{"formula": "non-crystalline Sb50Se27S23", "xc": "r2SCAN with HSE06's shift", "remark": "a learned potential made the glass", "refractive index at 1550 nm": 3.576}